First-principles data

r²SCAN+rVV10 run on T-phase (P42/nmc) ZrO2 (101) film with 5 layers of metal ions and vacuum on both sides, indexed on a 3.6 × 3.6 × 5.2 Å cell, with 1 HF taken up on each face per 45 Å² cell (remark: not checked against measurements) finished: surface energy (mean of both faces, relative to the crystal and free HF at 0 K) = 0.6 J/m2, energy relative to the bulk monoclinic (P21/c) phase and free HF at 0 K = 241.5 meV per cation, energy of the crystal that it was cut from relative to the bulk monoclinic (P21/c) phase = 60.9 meV per cation, energy change from the bare film (per HF taken up, negative if favorable) = -2.340 eV
PBEsol on r²SCAN+rVV10 geometries run on freestanding (001)-oriented monoclinic Hf0.5Zr0.5O2 (P21/c) thin film with a thickness of 6 cation layers, Hf and Zr in alternate planes, at -1.5% biaxial strain, bare (remark: not checked against measurements) finished: surface energy (mean of both faces, relative to the equally strained crystal) = 1.6 J/m2, energy relative to the bulk monoclinic (P21/c) phase without strain = 437.2 meV per cation, energy of the equally strained crystal that it was cut from relative to the bulk monoclinic (P21/c) phase without strain = 17.8 meV per cation, magnitude of the difference between its faces' vacuum levels = 0.11 eV
one-shot HSE06 on r²SCAN+rVV10 orbitals and geometries run on free-standing (211) slab of antipolar orthorhombic (Pbca) HfO2 with 5 cation layers, indexed on a 10.0 × 5.2 × 5.0 Å cell, at +3% biaxial strain, bare (remark: not checked against measurements) finished: surface energy (mean of both faces, relative to the equally strained crystal) = 1.3 J/m2, energy relative to the bulk monoclinic (P21/c) phase without strain = 519.7 meV per cation, energy of the equally strained crystal that it was cut from relative to the bulk monoclinic (P21/c) phase without strain = 125.4 meV per cation